Computed values

[DFT-r2SCAN] C2I4O2Pt2 (C2/c, monoclinic), under biaxial strain of -2.25% in the (001) plane, other dimensions fixed (remark: doubtful): mean electron mass = 1.63 electron masses
[rVV10] C10H8Br2F2N2Pt (P-1, triclinic), at a pressure of 0.5 GPa: mean electron mass = 1.54 electron masses
[DFT (LDA)] C6H6GaIO2 (P-1, triclinic): mean electron mass = 2.86 electron masses
[TASK] cadmium tin oxide CdSn2O3 (P4mm, tetragonal): mean electron mass = 0.84 electron masses
[SG4] chalcopyrite AgGaS2 (I-42d): mean electron mass = 0.14 electron masses
[DFT-r2SCAN] cesium iodate (R3m, rhombohedral), -0.8% biaxial strain parallel to (0001) (remark: doubtful: two programs disagree under PBEsol): mean electron mass = 0.60 electron masses
[r²SCAN+D3(BJ)] C8O4S2 (Pnnm), on the lattice of C8O4Se2 (remark: doubtful): mean electron mass = 2.94 electron masses
[DFT-r2SCAN] rubidium indium hydride Rb2InH5 (P4/mmm, tetragonal): mean electron mass = 0.41 electron masses
[rVV10] Sn2GeZnS4 (Pm, monoclinic): mean electron mass = 0.45 electron masses
[DFT (LDA)] MgBeSi2As4 (I-4, tetragonal), under biaxial strain of -3% in the (001) plane, other dimensions fixed (remark: doubtful): mean electron mass = 0.38 electron masses
[r²SCAN+rVV10] barium aluminum zirconium oxide BaAl2ZrO6 (P2_1/c, monoclinic), at a pressure of 5 GPa: mean electron mass = 0.90 electron masses
[DFT-r2SCAN] Cd3Be2STe4 (Cm, monoclinic), shear strain of +4.5% between the [010] and [100] directions: mean electron mass = 0.17 electron masses
[TASK] Ac2SeTeBr2 (P-3m1, trigonal): mean electron mass = 0.42 electron masses
[r²SCAN+rVV10] C10H8I2N2Pd (C2/c, monoclinic) (remark: doubtful): mean electron mass = 2.21 electron masses
[DFT (LDA)] C2H6Hg2O6S2 (C2/c, monoclinic), at a pressure of 3 GPa: mean electron mass = 0.60 electron masses
[MS1] CaCdC2O6 (R-3, rhombohedral), lattice parameters set to CaMgC2O6 values: mean electron mass = 1.11 electron masses
[HLE17] 2H-ScCuO2 (P6_3/mmc, hexagonal), uniaxial strain ε = +1.5% along [0001]: mean electron mass = 0.73 electron masses
[DFT (LDA)] COSe (R3m), +3% biaxial strain in the (10-10) plane: mean electron mass = 1.21 electron masses
[DFT (LDA)] cubic potassium tantalate, +1% biaxial strain parallel to (110): mean electron mass = 0.38 electron masses [experimental value: unstrained KTaO3 (perovskite, Pm-3m): electron mass 0.8 m_e (density-of-states, Seebeck coefficient)]
[DFT-r2SCAN] Mg3CdZn3O7 (R3m): mean electron mass = 0.31 electron masses
[DFT (LDA)] C22H18N4O6S2 (P2_1/c, monoclinic), uniaxial strain ε = +1% along [100] (remark: doubtful): mean electron mass = 4.81 electron masses
[DFT-r2SCAN] wolframite indium niobate (remark: doubtful): mean electron mass = 1.16 electron masses
[DFT-r2SCAN] Cd2Zn2SeTe3 (P3m1, trigonal): mean electron mass = 0.11 electron masses
[DFT-HSE06] NaNbO3 (P4mm), +1.8% shear strain between [001] and [110]: mean electron mass = 0.47 electron masses